MoSSe, 2D slab by HSE06@PBE → ionization energy 5.71 eV